DFT results

second intermediate in the aqueous cleavage of the Si-N bond of Si(CH3)(NH2)2-NHSiH3 (a cluster model of SiCN) by F⁻, 3 further explicit waters, etchant at 1 mol/L, associative path; at this point: adduct by B3LYP-D4/C-PCM → r(Si–N_leaving) 2.139 Å, d(Si–F) of the new bond 1.732 Å, angle subtended at the central atom by the added group and the leaving group 175 degrees
transition state 1 of the Si(NH2)3-NHSi(CH3)3 + OH⁻ reaction in water (Si–N scission, cluster model of SiCN), 3 further explicit waters, etchant at 1 mol/L, associative path; at this point: Si-O forms by B3LYP-D4/C-PCM → r(Si–N_leaving) 1.744 Å, magnitude of the imaginary vibrational frequency 171 cm-1, forming Si–O bond distance 2.375 Å, entering group–reaction centre–leaving group angle 80 degrees